Simulation summary

[r2SCAN+rVV10] bare CoSi2(111), ending in a Si-Co-Si trilayer, surface Si atom (bonded to 3 Co and 2 Si, and to Cl and W of the adsorbate; 0.1 Å above the adsorbate-free surface's top heavy atom) beside reacted WOCl4 (split into Cl2OW (on Co and Si), Cl (on Si) and Cl (on Co and Si)), coverage 0.91 per nm² (remark: other products may be lower): shortest Si–Co bond length = 2.23 angstrom, largest bonded Si–Co distance = 2.36 angstrom, d_min(Si–Si) = 2.57 angstrom, longest Si-Si bond distance = 2.61 angstrom, surface–adsorbate Si–Cl bond length = 2.20 angstrom, surface–adsorbate Si–W bond length = 2.44 angstrom